AsCu3Te4 (No. 215); r2SCAN; modulus of rigidity (G) 18 GPa; elastic modulus 50 GPa
Fe2O5Te (No. 14); r2SCAN+U; modulus of rigidity (G) 58 GPa; elastic modulus 146 GPa